Calculated properties

formula  system  functional  remark  migration barrier over 10 Å from the lowest-energy site [eV]
Mo atom inserted into amorphous TiSi2O6  charge q = +2, average of all cells  HSE06 on r2SCAN geometries  not checked against measurements; a learned potential made the glass  2.38
excess Ni atom dissolved in OSG (SiCOH) with 1 methyl : 3 Si  charge q = 0, average of all cells  HSE06 on r2SCAN geometries  not checked against measurements; the glass is a bond-switching model  1.20
an extra Co atom in amorphous As2Se3  charge +1, mean over cells  DD-PBE0 on r2SCAN geometries  the same calculation in r2SCAN missed its lab check; a learned potential made the glass; the guest binds to a flaw of the glass in some cells; a lower path may be missing  1.21
Ti atom inserted into amorphous HfSiO4  charge q = +3, average of all cells  PBEsol on r2SCAN geometries  not checked against measurements; a learned potential made the glass  2.35
Ag atom inserted into amorphous La2Si2O7  charge q = +1, average of all cells  r2SCAN+rVV10 on r2SCAN geometries  not checked against measurements; a learned potential made the glass  1.77
Rh atom inserted into amorphous Hf2Si2O5N2  charge q = +1, average of all cells  r2SCAN+rVV10 on r2SCAN geometries  not checked against measurements; a learned potential made the glass  2.03
an extra Ir atom in amorphous silicon oxycarbide with 9% C and no H  charge 0, mean over cells  DFT (r2SCAN)  not checked against measurements; the glass is a bond-switching model  2.54
Ca atom inserted into amorphous InGaZnO4  charge q = +2, average of all cells  r2SCAN+rVV10 on r2SCAN geometries  not checked against measurements; a learned potential made the glass; a lower path may be missing  2.70
an extra Sr atom in porous organosilicate glass (SiCOH) with two methyl groups to three Si  charge +2, mean over cells  DD-PBE0 on r2SCAN geometries  not checked against measurements; the glass is a bond-switching model  1.36